First-principles data

Ag3Sn (100)/cubic zirconia (111) interface by r2SCAN+rVV10 (remark: this method failed a lab check: work of separation) -> work of separation per unit area 0.576 J/m2
molybdenum diselenide/WTeSe heterobilayer by r2SCAN+rVV10 with HSE06 band edges (remark: this method failed a lab check: barrier for holes) -> ΔE_v (bottom layer relative to the top layer) 0.212 eV